Calculations on a free-standing (100) slab of monoclinic (P21/c) Hf$_{0.5}$Zr$_{0.5}$O$_{2}$ with 6 cation layers (Hf planes alternating with Zr planes, each surface with 1 excess O bound as peroxo species per 27 Å² cell) with LDA on r2SCAN+rVV10 geometries (remark: not checked against measurements) yield an E$_{surf}$ (mean of both faces, relative to the crystal and free O2 at 0 K) of 1.9 J/m^2, an energy with respect to the bulk monoclinic (P21/c) phase and isolated O$_{2}$ at 0 K of 552.2 meV per cation, an energy of the peroxide-bearing film minus that of the bare film and the O$_{2}$ consumed, per added O of 0.030 eV and an unsigned vacuum potential jump ΔV$_{vac}$ between opposite faces of 0.87 eV. Calculations on RuO$_{4}$* → RuO$_{3}$* + O* on Ru(0001) with rev-vdW-DF2 (remark: this method puts whole depositions too far uphill) yield a ΔE$_{rxn}$ (species adsorbed separately) of -1.22 eV. With DFT-r2SCAN, we obtain for the Σ21 (111) twist grain boundary in rock-salt MgO (remark: not checked against measurements) a separation work with plain, relaxed crystal surfaces as the final state of 10.04 J/m^2 and a bulk W$_{sep}$ on the GB planes of 11.49 J/m^2. With r2SCAN on r2SCAN+rVV10 geometries, we obtain for the reaction Sc-O + H2O → Sc-OH + H-O of one molecule with one Sc-O bond in Sc$_{2}$O$_{3}$ in non-crystalline form (one typical site with d(Sc–O) = 2.14 Å, CN(attacked Sc) = 6 O, CN(leaving O) = 4 Sc, ∠Sc–O–Sc = 97°, 98° and 118° to this bond) (remark: not checked against measurements; a learned potential made the glass; other bonds change too; the search is unsure in glasses with a metal) an energy of the molecular precursor state relative to the gas-phase molecule plus the empty glass of 1.66 eV. With PBEsol on r2SCAN+rVV10 geometries, we obtain for a Pca2_1 ZrO$_{2}$ (011) slab in vacuum (8 cation layers) (c as polar axis, both surfaces N-substituted, each with 1 × 2 N replacing 1 × 3 O per 38 Å²) (remark: not checked against measurements) a bulk energy difference ΔE, parent phase minus monoclinic (P21/c) phase of 52.3 meV per cation. Calculations on NH$_{3}$(ads) on bare monoclinic-phase HfO$_{2}$(001) (adsorbed without dissociation, 0.95/nm²) with r2SCAN+rVV10 (remark: the surface is metastable, as it has a lower form) yield an E$_{def}$,surf of 0.20 eV, an adsorbate deformation energy of 0.01 eV, an interaction term of the adsorption energy, with adsorbate and surface in their deformed geometries of -1.85 eV, a non-local dispersion part of the adsorption energy of -0.17 eV, a ΔZPE of adsorption of 0.12 eV and a harmonic wavenumber of the highest-frequency adsorbate mode of 3540 cm-1. Calculations on a (001) superlattice of rutile TiO2 and SiO2 (3 and 1 cation planes in turn, stress-free, space group Amm2) with r2SCAN+rVV10 (remark: not checked against measurements) yield a CN_eff(Si) of 6, a largest silicon shift from the ideal position of 0.00 angstrom and a largest oxygen shift from the ideal position of 0.13 angstrom. Calculations on CH$_{3}$O overlayer on CsCl-structured RuSi(110) with both Ru and Si exposed (cell cross-section 0.97 nm^2) with RPBE//rev-vdW-DF2 (remark: not checked against measurements; the surface itself rearranges) yield an integral formation energy per adsorbate at 9.3 nm⁻² coverage, vs. CH$_{4}$(g), H$_{2}$O(g) and H$_{2}$(g) of 1.68 eV. Calculations on the surface dissociation step CH$_{2}$NH* + * → CH$_{2}$N* + H* on Al/Sc-terminated Al$_{3}$Sc(111) with harmonic transition-state theory on optB88-vdW//rev-vdW-DF2 (remark: the same calculation in rev-vdW-DF2 missed its lab check on barriers) yield a log10 of the forward rate constant in s⁻¹ at 200 °C of 0.0, a log10 of the forward rate constant in s⁻¹ at 300 °C of 2.4, a log10 of the forward rate constant in s⁻¹ at 400 °C of 4.0, a base-10 logarithm of the per-site reverse rate constant in s⁻¹ at 300 °C and unit coverages of 0.7 and a log₁₀ of the surface reaction probability per collision from the gas phase at 300 °C of 0.0. Calculations on the gas-phase dissociative ionization e⁻ + SnH(CF3) → SnH + CF3⁺ + 2 e⁻ with B2GP-PLYP-D3(BJ)//ωB97X-D3(BJ) (remark: not checked against measurements) yield a thermochemical threshold E$_{th}$(0 K) of 11.39 eV. With DFT-r2SCAN, we obtain for B at a vacancy trap on the Al sublattice of AlRu in Pm$\bar{3}$m (B with 8 Ru and 6 Al neighbors) a Bader charge on B of -0.19 e and a Bader atomic volume of boron of 8.6 Å³. With r2SCAN ΔSCF, we obtain for S on O's site next to interstitial O in α-quartz SiO2 in P3221 (charge -2, atom: Si with 3 O at 1.65 to 1.67 Å and 1 S at 1.97 Å, 2.0 Å from the defect) (remark: such values missed their lab check; the frozen core may make Si's shifts 10 to 20% too large) a change in silicon 2p binding energy from its perfect-crystal value of -3.04 eV, a Si 2p initial-state CLS vs. defect-free bulk of -2.50 eV and a screening contribution to the Si 2p binding-energy shift with respect to the pristine crystal of -0.54 eV. Calculations on the gas-phase dissociative electron attachment e⁻ + Hf(SiH3)(OMe)3 → Hf(OMe)3 + SiH3⁻ with PBE0-D3(BJ)//ωB97X-D3(BJ) (remark: not checked against measurements) yield a thermochemical threshold E$_{th}$(0 K) of 1.53 eV. Calculations on Au$_{7}$Rb$_{3}$ in Cmmm (r2SCAN-relaxed structure, a < c < b) with r2SCAN + Boltzmann transport with a constant mean free path (remark: this method missed its lab check; the bands' parts of the mean Hall coefficient nearly cancel, so unequal scattering could change even its sign; so anisotropic that a polycrystal's value can lie far from the mean) yield a Hall carrier density at 295 K from the absolute value of the average Hall coefficient of 5.88 ×10²² cm⁻³ and a Hall mobility per nanometre of carrier mean free path (T = 295 K) of 0.304 cm²/(V s). With optB88-vdW//r2SCAN+rVV10, we obtain for tricarbonyl(cycloheptatriene)molybdenum adsorbed on bare TiN(100) slab (simulation cell cross-section 1.16 nm²) (remark: not checked against measurements; the adsorbed molecule has a nearly broken bond) a molecular E$_{ads}$, negative for exothermic adsorption of -2.10 eV. Calculations on single hydrogen atom at an oxygen vacancy site in amorphous In-Ga-Zn oxide, cation ratio In:Ga:Zn = 2:1:2 (Fermi energy set to the CBM, with respect to ½O$_{2}$ and ½H$_{2}$) with DD-PBE0 (remark: a learned potential made the glass; not checked against measurements) yield a root-mean-square deviation of the formation energy from its site average, charge +1 of 0.35 eV. With harmonic transition-state theory on RPBE//rev-vdW-DF2, we obtain for the reaction C2H6* → C2H5* + H* on Si-terminated tetragonal MoSi2(112) (remark: the reactant is unbound in this method, so this means little) a log10 of the forward rate constant in s⁻¹ at 200 °C of -3.4, a log10 of the forward rate constant in s⁻¹ at 300 °C of -0.9 and a log10 of the forward rate constant in s⁻¹ at 400 °C of 0.9. Calculations on AlHI$_{2}$_ads → AlI$_{2}$_ads + H_ads on aluminum-terminated Al$_{3}$Ta(110) with optB88-vdW//rev-vdW-DF2 (remark: the same calculation in rev-vdW-DF2 missed its lab check; the top lies below the separated reactants or products) yield an activation barrier relative to the adsorbed reactant of 0.56 eV and a transition-state level on the energy profile, with the gas-phase reactant as zero of -1.92 eV. Calculations on the adsorbed product of the step MoCl4* → MoCl3* + Cl* (earlier: MoCl5 dissociates at its bond to Cl) on clean W(110) (coverage = 0.88/nm2) with r2SCAN on r2SCAN+rVV10 geometries (remark: the product may have lower forms) yield a surface work function in the presence of the adsorbate of 4.36 eV. Calculations on the gas-phase reaction Al(CH3CH(CH2)CH3)2(Me-amd) → Al(CH3NC(CH2)NCH3)(CH3CH(CH2)CH3) + CH3CH(CH3)CH3 (Me-amd: N,N'-dimethylacetamidinate) with RPBE//PBE0-D3(BJ) (remark: the same calculation in ωB97M-V missed its lab check on main-group barriers) yield an activation enthalpy at 298 K (one step) of 238.2 kJ mol⁻¹. Calculations on the reaction Si-N + HF → Si-F + H-N of one molecule with one Si-N bond in Si$_{3}$N$_{4}$ in non-crystalline form (attack on the Si of an SiN4 unit at one 1.63 Å bond chosen for a low saddle point, leaving N shared by 2 Si with a bridging angle of 113°) with PBE0-D3(BJ) on r2SCAN+rVV10 geometries (remark: a learned potential made the glass; the molecule splits at another bond first; the attacked bond doesn't fully break) yield a computed band gap E$_{g}$ of the simulation cell (Γ point, product) of 4.88 eV. Calculations on interstitial Ti (Ti$_{\mathrm{i}}$) in 4H-SiC (net magnetization 3 μB (q = +1), 2 μB (q = 0)) with HISS (remark: the spin is unsure; such values missed their lab check) yield a relaxation energy in charge state +1, from the equilibrium geometry of charge state 0 of 0.33 eV, a Huang–Rhys factor S for relaxation in charge state +1 from the geometry of charge state 0 of 5.0, a 1D effective phonon energy ħΩ, charge +1, +1/0 CCD of 56 meV, a relaxation energy in charge state 0, from the equilibrium geometry of charge state +1 of 0.29 eV, a Huang–Rhys factor S for relaxation in charge state 0 from the geometry of charge state +1 of 4.5 and a 1D effective phonon energy ħΩ, charge 0, +1/0 CCD of 53 meV. Calculations on the Mg_Ti–V_O defect complex at the 180° (100) domain wall in tetragonal PbTiO$_{3}$ (lattice parameters a and b constrained to those of SrTiO$_{3}$, defect pair with q = 0 at (0.5, 0.5, 0.5) and (0.5, 0, 0.5) in nonpolar parent coordinates, areal pair density 1/(65 Å²), migrating wall held planar) with r2SCAN+rVV10 (remark: not checked against measurements) yield an E$_{a}$ for the wall step through the defect, easier direction of 0.114 eV, a barrier to the wall stepping through the defect in the less favorable direction of 0.114 eV, a ΔE$_{barrier}$ for the DW to pass the defect, overall, easier direction of 0.786 eV, an overall energy barrier for the domain wall to pass the defect, harder direction of 0.787 eV and a domain-wall motion barrier without the defect, for the same wall area of 0.317 eV. Calculations on an O atom (bonded to 3 Ga at 1.86 to 1.90 Å) in am-Ga$_{2}$O$_{3}$ (defect-free, melt-quenched sample 1) with HSE06 on r2SCAN geometries (remark: such values missed their lab check; a learned potential made the glass) yield a C_Q(¹⁷O) of 6.64 MHz.